We ran RPBE//rev-vdW-DF2 on the elementary step Al(CH3)3F* + * → Al(CH3)3* + F* on Mo(111) (remark: this method puts whole depositions too far uphill) and found that its reaction energy (each species adsorbed separately) is -1.02 eV.

We ran r2SCAN+rVV10//rev-vdW-DF2 on the reaction Ru(EtCp)(dmpd)* + O* → Ru(CH3C(CH)CHC(CH2)CH3)(EtCp)* + OH* on Ru(10-15) (dmpd: 2,4-dimethylpentadienyl) (remark: this method puts whole depositions too far uphill) and found that its reaction energy (each species adsorbed separately) is -1.13 eV.